First-principles data

DFT (PBEsol) gives the band of the bend of CH bonded to two C and Ru (mixed with the C-C stretch of CH bonded to two C and Ru; the 3rd highest in wavenumber of 5 such; 2 modes per cell) at the reacting site after the step O-H* + Ru(EtCp)(dmpd) → O-Ru(EtCp)* + Hdmpd (dmpd = 2,4-dimethylpentadienyl) on OH-terminated α-cristobalite SiO2(101) with 4.9 single Si-OH groups per nm² (lateral cell size 1.6 nm²) (remark: not checked against measurements; the product may have lower forms) an IR intensity per cell with the field normal to the surface of 0.4 km/mol.
r²SCAN+rVV10 gives the band of the scissor of NH2 bonded to Al (3 modes per cell) at the reacting site before the step N-H* + Hf(NEtMe)4 → N-Hf(NEtMe)3* + HNEtMe on AlN(10-10), with one NH2 on each top Al and one H on each top N (0.9 nm² cell) (remark: not checked against measurements) an IR intensity per cell with the field normal to the surface of 56 km/mol.
DFT (PBEsol) gives the band of the bend of SiH bonded to Ge and two Si (mixed with the bend of SiH bonded to three Si; 3 modes per cell) at the reacting site before the step SiH2Cl2(g) → SiHCl2* + H* (at two bonded surface atoms (bare Ge and bare Ge)) on otherwise hydrogen-terminated Si(110) surface (lateral cell size 1.3 nm²) (remark: not checked against measurements; rough, from few k-points) an infrared intensity per cell, sum of the two in-plane polarizations of 830 km/mol.
DFT (PBEsol) gives the band of the bend of OH bonded to two Al (the highest in wavenumber of 4 such; one mode per cell) at the reacting site after the step O-H* + MoOCl4 → O-MoOCl3* + HCl on surface-hydroxylated α-Al2O3(0001) with bridge-bonded OH at an areal density of 15.3 nm⁻² (lateral cell size 1.4 nm²) (remark: not checked against measurements; the product may have lower forms) an IR intensity per cell with the field normal to the surface of 15 km/mol.
DFT (PBEsol) predicts that the band of the scissor of NH2 bonded to Si (3 modes per cell) at the reacting site after the step N-H* + Hf(NMe2)4 → N-Hf(NMe2)3* + HNMe2 on β-Si3N4(0001) surface terminated with 6.0 NH2 and 6.0 NH per nm² (lateral cell size 1.5 nm²) (remark: not checked against measurements; the product may have lower forms; rough, from few k-points) has an infrared intensity per cell, sum of the two in-plane polarizations of 33 km/mol.
DFT (PBEsol) predicts that the band of the Si-H stretch of SiH2 bonded to two Si (2 modes per cell) at the reacting site after the step Si2H6(g) → Si2H5* + H* (at the two atoms of one dimer (bare Si and bare Si)) on clean Si0.75Ge0.25(001)-2×1 (lateral cell size 2.4 nm²) (remark: not checked against measurements; the product may have lower forms) has an IR intensity per cell with the field normal to the surface of 35 km/mol.
rev-vdW-DF2 predicts that the band of the torsion of OH bonded to Ge (the higher in wavenumber of 2 such; one mode per cell) at the reacting site after the step O-H* + SiMe3(NMe2) → O-SiMe3* + HNMe2 on Ge(100)-(2×1):H,OH (one of each per dimer, OH at the same end of every dimer in a row) (lateral cell size 1.3 nm²) (remark: not checked against measurements; the product may have lower forms) has an IR intensity per cell with the field normal to the surface of 0.9 km/mol.
rev-vdW-DF2 predicts that the band of the antisymmetric Ga-N stretch of NH bonded to three Ga (mixed with the skeletal bend at NH bonded to three Ga; skeletal bend at Ga bonded to four N; 11 modes per cell) on GaN(10-10), with one NH2 on each top Ga and one H on each top N (1.0 nm² cell) (remark: not checked against measurements; less sure, as it couples to atoms that were held) has an IR intensity per cell with the field normal to the surface of 12 km/mol.
DFT (PBEsol) predicts that the band of the Si-H stretch of SiH bonded to two Ge and Si (one mode per cell) at the reacting site after the step GeH4(g) → GeH3* + H* (at the two atoms of one dimer (bare Si and bare Si)) on clean Si0.5Ge0.5(001)-2×1 (lateral cell size 2.5 nm²) (remark: not checked against measurements; the product may have lower forms) has an IR intensity per cell with the field normal to the surface of 15 km/mol.
DFT (PBEsol) gives the band of the O-H stretch of hydrogen-bonded OH bonded to Si (the higher in wavenumber of 2 such; one mode per cell) on a-Si2N2O surface model with a mixed termination of NH2 at 1.7/nm², OH at 3.4/nm² and NH at 3.4/nm² (lateral cell size 1.2 nm²) (remark: not checked against measurements; one small patch, and a learned potential made the glass; rough, from few k-points) an infrared intensity per cell, sum of the two in-plane polarizations of 330 km/mol.
rev-vdW-DF2 gives the band of the antisymmetric C-H stretch of CH3 bonded to C (2 modes per cell) at the reacting site after the step EtSH → SEt* + H* (EtSH dissociates at a bond to H) on bare Co(0001) surface (lateral cell size 0.8 nm²) (remark: not checked against measurements; the product may have lower forms) an IR intensity per cell with the field normal to the surface of 7.8 km/mol.